Crystal & Symmetry & System & Method & Remark & Result \\
\hline
β-divanadium nitride & - & (0001) face, terminated by 3 V over 2 N & r²SCAN & - & WF 4.85 eV \\
NaErCl4 & P2/c, monoclinic & (010) face, terminated by 2 Cl over Na, from the bulk band edges & HSE & 4f levels left out & ionization energy 8.30 eV \\
CaZnO2 & Pna21, orthorhombic & oxygen monovacancy, site 4a at 0.1 0.14 0.45 & r2SCAN with HSE06 band edges & further charges may be stable & ε(+1/+2) − Ev 2.10 eV; Ec − ε(+1/+2) 1.74 eV; ε(0/+1) − Ev 2.29 eV; Ec − ε(0/+1) 1.55 eV \\
Sr2Ru7O18 & P-1, triclinic & (1-11) face, terminated by 2 O (out of SrO6) over a half layer of Ru, a half layer of Ru, SrO4 (out of SrO6) and 3 O & r²SCAN & - & WF 5.95 eV \\
Mg3Nb2O8 & C2/m, monoclinic & (111) face, terminated by a half layer of O over a half layer of O and Mg, from the bulk band edges & r²SCAN & - & ionization energy 8.46 eV \\
scandium oxychloride (ScOCl) & Pmmn, orthorhombic & scandium interstitial & r2SCAN+rVV10 with HSE06 band edges & further charges may be stable & unpaired-spin count for q = +3 0.00; unpaired-spin count for q = +2 1; unpaired-spin count for q = +1 2 \\
Mg2C & Fm-3m & (110) surface, ending in half a plane of Mg2C over Mg2C & r²SCAN & - & surface relaxation Δz of the outer Mg atoms (relative to the slab center, outward positive) -0.04 Å; surface relaxation Δz of the outer C atoms (relative to the slab center, outward positive) -0.18 Å \\
δ-U2Ti & - & (10-10) face, terminated by a half layer of Ti over U & r²SCAN & - & isotropic surface stress f (tensile positive) 2.5 N/m \\
PdPt2F9 & C2, monoclinic & (11-2) face, terminated by PtF over F, from the bulk band edges & HSE & - & ionization energy 8.77 eV \\
Cs3LiTi7O16 & P1, triclinic & oxygen monovacancy, site 1a at 0.15 0.44 0.23 & r2SCAN with HSE06 band edges & further charges may be stable & zero-phonon energy for hole capture at a centre of charge +1 3.54 eV; Franck-Condon shift dFC for capture of a hole by a center of charge +1 1.07 eV; average phonon energy ⟨ħω⟩ for hole trapping at a defect of charge +1 79 meV; Huang–Rhys factor (lower bound) for hole capture in the +1 charge state 13.4; crossing-point barrier for nonradiative multiphonon hole capture by the center in charge state +1 1.43 eV; luminescence band maximum for radiative capture of a hole by the defect with charge +1 2.47 eV \\
Ti5Si3C & P63/mcm, hexagonal & (0001) face, terminated by a half layer of Ti2C over Ti3Si3 & r²SCAN & - & WF 3.22 eV \\
α-calcium pentafluoroaluminate & - & (110) face, terminated by F over F and Ca, from the bulk band edges & HSE & - & ionization energy 10.47 eV \\
Si2Te2I & P-1, triclinic & - & r2SCAN+rVV10 & - & volume 35.5 Å³ per atom \\
Sr3AlO4F & I4/mcm, tetragonal & (112) face, terminated by a half layer of Sr4O2 over 2 O, from the bulk band edges & HSE & - & ionization energy 3.66 eV \\
YOF & Pnma & (100) surface, ending in O over Y, from the bulk band edges & HSE & - & ionization energy 6.59 eV \\
BaCu2Sb2 & I4/mmm, tetragonal & (116) face, terminated by CuSb2 over Ba3Cu4Sb2 & r²SCAN & - & isotropic surface stress f (tensile positive) 0.3 N/m \\